Computed values

At the HSE06 level, GaAl₅B₂N₈ (P3m1) shows a computed energy band gap of 4.8 eV.
At the r²SCAN level, Fe₅Al (C2/m) (spins ferromagnetic) shows a computed energy band gap of 0.0 eV.
According to HSE06+D3(BJ), C₆H₉N₃S₂ (P2₁) has a computed energy band gap of 2.7 eV.
At the PBEsol+DMFT level, Ni2BC (P21/m) shows a computed energy band gap of 0.0 eV.
At the HSE12s level, A15 niobium stannide (-3% biaxial strain in the (110) plane) shows a computed energy band gap of 0.0 eV. When unstrained Nb3Sn (A15, Pm-3n) is measured, the band gap is 0 eV (a metal, no gap).
According to r²SCAN, Mn₅Co (P6̄2m) (+3% shear strain between [0001] and [11-20]) has a computed energy band gap of 0.0 eV.
According to HSE06, Ba₂PtNi₃ (R3̄m) (-1% uniaxial strain along [0001]) has a computed energy band gap of 0.0 eV.
At the PBEsol0 level, MgLa₂SiO₆ (R3̄) (-1.2% biaxial strain in the (0001) plane) shows a computed energy band gap of 6.1 eV.
At the PBEsol level, α-Ti (P63/mmc) (+2.25% shear strain between [0001] and [11-20]) shows a computed energy band gap of 0.0 eV. In the lab, unstrained Ti (P63/mmc) shows a band gap of 0 eV (a metal, no gap).
According to r2SCAN-L, NaBrF (I4/mmm) has a computed energy band gap of 0.9 eV.
According to HSE06, NaLi₂YP₂ (P3̄m1) has a computed energy band gap of 1.1 eV.
According to LAK, TiAlCo₂ (P4/mmm) (remark: doubtful) has a computed energy band gap of 0.0 eV.
According to RS-DDH, Cs2TlPO4 (Imm2) has a computed energy band gap of 5.9 eV.
At the PBEsol level, Ga₂SiGeO₆ (P31m) (at 6 GPa) shows a computed energy band gap of 3.3 eV.
According to HSE06, Mo₃Ru₃AgAl (Pmm2) (+4.5% shear strain between [010] and [001]) has a computed energy band gap of 0.0 eV.
At the v2-sregTM level, Ca₂ZnO₃ (P3̄m1) shows a computed energy band gap of 3.3 eV.
According to DD-r2SCANH, C6H4ClNO (P21) (-2% biaxial strain in the (100) plane) has a computed energy band gap of 3.1 eV.
At the HSE12s level, Ba₃CaTe₂Se₂ (Imm2) shows a computed energy band gap of 2.4 eV.
At the HSE06+D3 level, C3H3N7O3 (P-1) (+1.6% biaxial strain in the (100) plane, other dimensions held) shows a computed energy band gap of 4.5 eV.
At the revM06 level, InGa₂BN₄ (R3m) shows a computed energy band gap of 4.0 eV.
According to B1WC, ScGe2BiTe5 (P3m1) (-3% biaxial strain in the (0001) plane, other dimensions held) has a computed energy band gap of 0.9 eV.
At the HSE06 level, MgNi₂Te₃ (P6₃22) (+0.8% biaxial strain in the (0001) plane) shows a computed energy band gap of 0.0 eV.
According to GW (G0W0 from HSE06), Ge₃PO₄F₃ (P1) has a computed energy band gap of 6.9 eV.
At the HSE06 level, Sn₄Pb₂STe₅ (P3m1) (+1.5% uniaxial strain along [11-20]) (remark: doubtful: the cells may differ in a second way, such as a distortion that only some of them made, so their differences needn't come from the stated change) shows a computed energy band gap of 0.6 eV.